First-principles data

A Cl atom (bonded to 2 La of the surface; accepting 2 H bonds from O) of reacted HCl (split into Cl (on La) and H (on O)) on hexagonal La2O3(0001) hydroxylated to 10.0 OH groups/nm² (surface concentration Γ = 0.83 nm⁻²) was studied in HSE06 ΔSCF on r2SCAN+rVV10 geometries (remark: not checked against measurements; one of several forms of this termination; the surface is metastable, as it has a lower form; other products may be lower; a little less sure, as it converged slowly), where its Cl 2p3/2 binding energy shift relative to Cl bonded to H in gas-phase HCl equals -5.71 eV. Within HSE06 ΔSCF, an O atom (bonded to 2 Si at 1.64 to 1.65 Å with an angle of 139°; 2.3 Å from the defect's centre; 2.6 Å into the amorphous SiO2 from the interface at the Ga face (0001) of GaN) at an O vacancy (charge 0; 0.7 Å into the amorphous SiO2 from the interface at the Ga face (0001) of GaN) in a stack of SiO2/GaN system (polar GaN orientations) (remark: atoms' shifts narrowly missed their lab check; one small model of the interface) is found to have a XPS binding-energy shift of O 1s from the same atom's defect-free value of -0.24 eV. Within PBEsol on HSE06 geometries, a boron substitutional on silicon complexed with a fluorine substitutional on carbon (BSi–FC) in 4H-SiC (4H polytype, charge +1, spin 1/2, on the hexagonal site of Si and the quasi-cubic site of C, about C1 symmetry, nucleus: B with 3 C at 1.63 to 1.64 Å, part of the defect, 3.68 Å from the atom with the most spin) (remark: this charge is never the stable one) is found to have a ¹¹B Fermi contact term A_iso of 6.60 MHz, an axial part b of the boron-11 hyperfine tensor (where A∥ = a + 2b) of 4.07 MHz, a CQ(¹¹B) of 3.66 MHz and a net unpaired spin inside the atomic Voronoi polyhedron of 0.061 electrons. the gas-phase abstraction NbH3Cp2 + NH2 → NbH2Cp2 + NH3 was studied in r2SCAN-D4//ωB97X-D3(BJ) (remark: the same calculation in ωB97M-V missed its lab check on activation energies), where its enthalpy of activation at 298 K (doublet pathway, from separated reactants) equals -16.6 kJ/mol. Ru substituting for Sc at the coincidence interface of Al3Sc(111) with N-terminated WC-type TaN(0001) (one solute atom per 0.87 nm², matched at 1:4 surface cells, rotated by 0°, TaN strained by -1.6% and -1.6%) was studied in r2SCAN (remark: not checked against measurements; an idealized interface, with no sites tried inside the TaN; the conductor would break within itself first; the fracture surfaces are metastable), where its bulk-to-free-surface segregation energy of a substitutional solute, bulk Al3Sc to Al3Sc fracture surface (negative ⇒ segregation favoured) equals -1.25 eV. An In atom (bonded to 5 O at 2.09 to 2.17 Å and 1 F at 2.21 Å; bonded to the added F; 4.4 Å into the amorphous InGaZnO4 from the interface) at an O vacancy with added H and F (charge +2; 2.9 Å into the amorphous InGaZnO4 from the interface) in a stack of a-SiO2/a-InGaZnO4 stack was studied in HSE06 ΔSCF (remark: atoms' shifts narrowly missed their lab check; one small model of the interface; includes a wider rearrangement of the stack), where its EB − ⟨EB⟩ for In 3d (average taken inside the amorphous InGaZnO4 without the defect) equals 0.47 eV. A Zn atom (bonded to 4 O at 1.92 to 1.98 Å) (the higher in coupling of 2 such) in amorphous In-Zn oxide (In:Zn = 1:5) (defect-free, quenched sample 3) was studied in r2SCAN with semicore states (remark: such values missed their lab check; a learned potential made the glass), where its zinc-67 quadrupolar coupling C_Q equals 13.1 MHz. The reaction Zr* + 4 F* + 4 Htfac(g) → Zr vacancy + Zr(tfac)4(g) + 4 HF(g) (tfac = trifluoroacetylacetonate) at a top Zr atom (originally bonded to 6 F) on β-ZrF4(100) (1.54 nm² cell) was studied in rev-vdW-DF2//r2SCAN+rVV10 (remark: r2SCAN+rVV10 missed its lab check on which materials etch), where its energy of the overall reaction per atom removed equals 2.69 eV.